m-ZrO2, zirconium monovacancy
functional: HSE
remark: the host may rearrange around v_Zr(0); v_Zr can rearrange into a lower defect; shallow levels aren't counted
highest stable charge: 0 e

ZnBe2Se3 (Cc), Se on Zn's site
functional: r2SCAN with HSE06 band edges
transition level above valence band (-1/-2): 2.16 eV
transition level below conduction band (-1/-2): 1.37 eV

CaF2 (Fm-3m), P migration by the interstitial mechanism, fluorite-type, charge -1
functional: r²SCAN
migration barrier (within the (1 1 1) plane): 0.11 eV
upper bound on the migration barrier (in all three dimensions): 0.39 eV

α-BaSn(PO4)2, antimony substitutional on tin
functional: HSE
transition level above valence band (+1/-1): 3.70 eV
transition level below conduction band (+1/-1): 2.24 eV